Calculated properties

DFT-r2SCAN run on Heusler GaMnCo₂ (space group Fm3̄m), antimony substitutional on manganese (Sb_{Mn}), 1 in every 8 substituted finished: lattice constant a = 5.729 Å, mean distance from the doped site to its 8 nearest neighbours = 2.495 Å, change in volume per atom = 2.723 %
r2SCAN+SOC run on RuWTaTi (space group P4mm), neutral vacancy on the tantalum sublattice (V_{Ta}), 32-atom host supercell finished: density of states within about 0.4 eV of the Fermi level = 0.642 states/eV per atom
DD-RSH-CAM run on GaPSe₄ (space group P4̄2c), antimony substitutional on selenium (Sb_{Se}), 1 in every 32 substituted (remark: doubtful) finished: computed widest gap near the Fermi level = 1.330 eV
r2SCAN+D3(BJ) run on Zr₄GeC₂As (space group P6̄m2) finished: formation energy = -1.08 eV per atom
DFT-PBEsol run on Ag₃Pt (space group Pm3̄m), rhenium substitutional on silver (Re_{Ag}), 1 in every 24 substituted finished: density of states within about 0.4 eV of the Fermi level = 0.393 states/eV per atom
DFT-HSE06 run on GaIn₈Pt₃ (space group Pm3̄m), (111) facet, film thickness 11.1 Å finished: work function = 4.07 eV
HSE12s run on Zn₂Ru₂YC (space group P4/mmm) finished: density of states within about 0.4 eV of the Fermi level = 0.358 states/eV per atom
optB86b-vdW run on L12 NiFe₃ (space group Pm3̄m), (111) facet, film thickness 8.0 Å finished: magnetic moment = 2.09 μB per atom
MS-PBEl run on Al₃RhIr₂Hf₃ (space group P6̄2m) finished: density of states within about 0.2 eV of the Fermi level = 0.470 states/eV per atom
r2SCAN+rVV10 run on Ni2AuSn2 (space group P3m1), (11-20) surface, 4.3 Å film finished: density of states within about 0.2 eV of the Fermi level = 0.699 states/eV per atom
DFT-PBEsol run on In₃Pt₂ (space group P3̄m1), hafnium substitutional on indium (Hf_{In}) (6-fold site), 1 in every 18 substituted finished: substitution energy = -0.77 eV
AM05 run on Bi₂PdSrO₆ (space group R3), sodium substitutional on strontium (Na_{Sr}), 1 in every 4 substituted finished: net spin moment of the cell = 0.999 μB, largest spin moment on one atom = 0.121 μB